Q: What does r2SCAN+rVV10 give for Ca<sub>3</sub>Sn<sub>2</sub>As<sub>2</sub>Se<sub>2</sub> in R-3m, rhombohedral?
A: The total magnetic moment per atom is 0.00 μB per atom.

Task: estimate the a search for surface states (r2SCAN+rVV10) result for Mg<sub>6</sub>SbAsN<sub>2</sub> in Pmma, orthorhombic (face: (0 0 1), atoms: as cut).
Answer: theoretical total in-gap energy width of surface states 1.56 eV

Task: estimate the r2SCAN result for Li<sub>2</sub>Hf<sub>4</sub>Sb<sub>4</sub>ON in P2/m, monoclinic.
Answer: mass per unit volume 8.94 g/cm³, cohesive energy (E<sub>coh</sub>) 4.82 eV/atom and DOS at E<sub>F</sub> 0.306 per eV per atom

Q: What does HSE06 give for BaSr<sub>3</sub>O<sub>4</sub> in Pm-3m, cubic?
A: The theoretical E<sub>gap</sub> is 3.89 eV.

Task: estimate the r2SCAN result for a (001)-oriented Hf<sub>4</sub>Ti<sub>2</sub>Os<sub>4</sub>Au<sub>3</sub> surface in I4/mmm, tetragonal.
Answer: specific surface energy 0.90 J m-2

Task: estimate the r2SCAN+rVV10 result for the (321) face of Zr<sub>2</sub>Si (dizirconium silicide) in I4/mcm, tetragonal.
Answer: specific surface energy 2.45 J m-2

Task: estimate the r2SCAN result for a (041)-oriented MoTc<sub>2</sub>B surface in Cmcm, orthorhombic.
Answer: work function φ 4.32 eV

Q: What does r2SCAN give for GaRh<sub>3</sub>O<sub>6</sub> in R3, rhombohedral?
A: The mass per unit volume is 7.59 g/cm³, the ΔE vs. competing phases is 33 meV/atom and the cohesive energy (E<sub>coh</sub>) is 4.79 eV/atom.

Q: What does HSE06 give for BiVMoO<sub>7</sub> in P2<sub>1</sub>, monoclinic?
A: The theoretical E<sub>gap</sub> is 2.36 eV.

Task: estimate the PBEsol result for Sc<sub>14</sub>Sn<sub>4</sub>B<sub>18</sub>N<sub>3</sub> in P-3m1, trigonal.
Answer: mass per unit volume 4.75 g/cm³, ΔE vs. competing phases 28 meV/atom and DOS at E<sub>F</sub> 0.30 per eV per atom

Task: estimate the HSE06 result for BaSrSn<sub>2</sub>S<sub>4</sub> in Pc, monoclinic.
Answer: theoretical E<sub>gap</sub> 2.11 eV

Q: What does B3LYP give for Bi5AlTiSi5O21 in P1 (no spin)?
A: The mean atomic volume is 13.8 Å³ per atom.

In the lab, YTiO3 (Pnma) shows a band gap of 1.0 eV (orthorhombic perovskite, Mott gap).
Q: What does HSE06 give for perovskite YTiO3 in Pnma?
A: The theoretical minimum direct band gap is 2.15 eV.

Q: What does r2SCAN give for V<sub>7</sub>Ru<sub>5</sub>Pd<sub>4</sub> in P4mm, tetragonal?
A: The modulus of elasticity in shear is 65 GPa and the Young's modulus E is 177 GPa.

Task: estimate the r2SCAN result for Ni2TaAl in Fm-3m.
Answer: bulk modulus B 211 GPa

Q: What does r2SCAN give for BaCaEr<sub>6</sub>Co<sub>14</sub>Si<sub>14</sub> in Pmma, orthorhombic (remark: 4f moments left out)?
A: The total magnetic moment per atom is 0.00 μB per atom.